Ti2MnTe6, neutral Te vacancy (next to 1 Mn and 2 Ti) in a sheet, 27-atom cell; GGA-PBEsol; work function 4.7 eV
Ti3MoNi2 in P4/mmm, (110) surface, 6.6 Å film; HSE; work function 4.3 eV
NiPdCo4(11-20) slab in No. 156, 7.6 Å thick film; GGA-PBEsol; work function 4.6 eV
ZrYP2(10-10) slab in No. 166, 11.0 Å thick film; r²SCAN; work function 3.8 eV
AgPdSr2(110) slab in No. 123, 5.3 Å thick film; r²SCAN; work function 2.3 eV
InAg2MgBa(100) slab in No. 119, 9.0 Å thick film; LDA; work function 3.5 eV
Sc3P2(010) slab in No. 62, 7.5 Å thick film; MS-B86bl; work function 3.3 eV
ordered InP0.4Sb0.6, slab cut parallel to the (010) plane, approximately 9 Å thick, indexed in the ordered unit cell, with Al on the outermost In sites; r²SCAN; work function 4.7 eV
Pb3SeTe2(001) slab in No. 71, 6.7 Å thick film; r²SCAN; work function 4.7 eV
NiCoRhIr(11-20) slab in No. 160, 7.9 Å thick film; HSE (remark: doubtful); work function 4.5 eV
AgIrMoW(010) slab in No. 25, 11.2 Å thick film; v2-sregTM; work function 5.0 eV
CuNi5(101) slab in No. 123, 7.2 Å thick film; HSE (remark: doubtful); work function 4.1 eV
In3NiPt2La3(10-10) slab in No. 189, 19.7 Å thick film; HSE; work function 2.8 eV
AlSnS2 in I4/mcm, (100) surface, 11.7 Å film; GGA-PBEsol (remark: doubtful); work function 4.2 eV
La3NTeSe(010) slab in No. 11, 4.2 Å thick film; SCAN+rVV10; work function 2.4 eV
NiAgZn4 in C2/m, (100) surface, 12.9 Å film; r²SCAN+rVV10; work function 3.8 eV
MnCu2In in Fm-3m, (110) surface, 4.3 Å film; GGA-PBEsol; work function 4.5 eV
In3Mg8(100) slab in No. 12, 4.8 Å thick film; GGA-PBEsol; work function 3.7 eV
ordered W0.5Mo0.5(010) slab in No. 38, 4.4 Å thick film; r²SCAN; work function 4.5 eV
orthorhombic perovskite OsNaO3(100) slab, 10.7 Å thick film; r²SCAN; work function 5.2 eV
NiTi3, slab cut parallel to the (001) plane, ca. 8 Å thick, outermost nickel exchanged for platinum; GGA-PBEsol; work function 4.2 eV
PdHfSb(010) slab in No. 62, 10.9 Å thick film; GGA-PBEsol; work function 4.2 eV
Ni2RhRu(100) slab in No. 119, 3.6 Å thick film; HSE12s; work function 4.9 eV
La4RuAu in C2/c, (110) surface, 13.9 Å film; SG4; work function 2.6 eV
Zn5Cu4Ag(110) slab in No. 123, 6.0 Å thick film; r²SCAN+D3(BJ)-ATM; work function 4.6 eV
BiPdAs(001) slab in No. 198, 9.5 Å thick film; GGA-PBEsol; work function 4.4 eV
ZnTa8, slab cut parallel to the (110) plane, ca. 14 Å thick, outermost tantalum exchanged for titanium; r²SCAN (remark: doubtful); work function 3.8 eV
Sr2AuIn3 in Cm, (010) surface, 4.9 Å film; r²SCAN; work function 3.3 eV
ZnAgSr2(110) slab in No. 123, 10.9 Å thick film; LDA; work function 1.9 eV
LaPd2Au in Pmma, (001) surface, 13.7 Å film; GGA-PBEsol; work function 3.9 eV
TiCo in Cmcm, (001) surface, 4.0 Å film; LDA; work function 4.1 eV
Au2Ni(110) slab in No. 139, 8.0 Å thick film; GGA-PBEsol; work function 5.3 eV